Computed values

BaVF$_5$ in #19 was studied in r²SCAN+U, where its energy above hull (E$_{hull}$) equals 0.0 meV per atom and its crystal density equals 4.68 g cm⁻³.
LaAu3F12 in R-3c was studied in r²SCAN + spin-orbit coupling, where its magnitude of the valence-band spin splitting equals 0.00 meV, its k-linear spin-splitting coefficient of the valence band equals 0.00 eV Å, its spin splitting of the conduction band equals 0.00 meV and its CB spin-splitting coefficient α equals 0.00 eV Å.
KTlBe2F8 in C2/m was studied in HSE, where its calculated energy gap equals 5.14 eV.
Within r²SCAN, Ti$_6$NiAl$_2$ in #189 is found to have a C$_{11}$ of 234 GPa, a C$_{12}$ of 94.7 GPa, a C$_{13}$ of 73.4 GPa, a C$_{33}$ of 224 GPa and a C$_{44}$ of 74.7 GPa.
Ba$_4$Co$_2$NbMoO$_{12}$ in #65 was studied in r²SCAN+U, where its volume equals 13.3 Å^3/atom.
TiV$_3$Al$_2$ in #129 was studied in r²SCAN + spin-orbit coupling, where its orbital moment of Ti for c-axis magnetisation equals -0.011 μB and its μ$_{orb}$ of Ti (spins ∥ a) equals -0.009 μB.
Within r²SCAN+rVV10, Cu(IO$_3$)(OH) (basic copper iodate) in #62 is found to have a band gap pressure coefficient of -19.7 meV/GPa, a calculated volume deformation potential of the band gap a$_V$ of 0.61 eV, a calculated rate of change of the minimum vertical gap with the natural logarithm of volume of 0.37 eV, a logarithmic volume derivative of the magnetic moment of 0.02 and a bulk modulus of 30.7 GPa.
Ta$_3$Mo in #51 was studied in r²SCAN, where its average atomic basin volume of tantalum from Bader analysis equals 17.1 Å3 and its average atomic basin volume of molybdenum from Bader analysis equals 18.2 Å3.
Within r²SCAN, HfTiPdCu in #99 is found to have a bulk modulus B$_0$ of 148 GPa.
AuNpCl$_6$ in #2 was studied in r²SCAN+rVV10 shifted to the HSE06 gap, where its calculated blueshift of the absorption onset from the bandgap equals 0.06 eV, its energy at which direct absorption first reaches 10 per micrometre equals 2.59 eV, its direct contribution to the absorption coefficient at 589 nm equals 2.5 per μm and its theoretical maximum power conversion efficiency of a 0.5 μm thick solar cell from direct absorption equals 22.2 %.
Mg2Au4ZnGe in R-3m was studied in r²SCAN, where its color coordinate L* equals 89, its CIELAB a* equals -1, its b* coordinate in CIELAB colour space equals -2 and its CIELAB chroma equals 2.
Within r²SCAN, Ba20Al5Ru7O44 in Pm is found to have a volume of 15.8 Å^3/atom.
Within r²SCAN+U, BaNi(SeO$_4$)$_2$ in #148 is found to have an electron effective mass m$_n$* (density of states) of 0.35 m_e, an effective DOS N$_c$ (T = 300 K) of 5.2e+18 per cm³, an energy distance to the next-lowest conduction band with the same spin orientation of 0.66 eV, an energy separation to the opposite-spin conduction band minimum of 0.08 eV, an effective mass of a hole (m*$_h$) of 4.4 m_e and a hole density-of-states effective mass of 6.5 m_e.
Within r²SCAN, La$_2$NiPt$_3$Sn$_4$ in #115 is found to have a lanthanum 5d density of states at the Fermi energy per eV per lanthanum atom of 0.81, a lanthanum 4f density of states at the Fermi energy per eV per lanthanum atom of 0.11, a nickel 3d density of states at the Fermi energy per eV per nickel atom of 0.92, a platinum 5d density of states at the Fermi energy per eV per platinum atom of 0.26, a tin 5s density of states at the Fermi energy per eV per tin atom of 0.037 and a tin 5p density of states at the Fermi energy per eV per tin atom of 0.41.
Within r²SCAN, Mg5AgAu2In2 in P4/mbm is found to have a calculated energy gap of 0.00 eV.
Within r²SCAN, Y$_3$CBi in #63 is found to have a band center ε_6p − E$_F$ of occupied Bi states of -2.84 eV.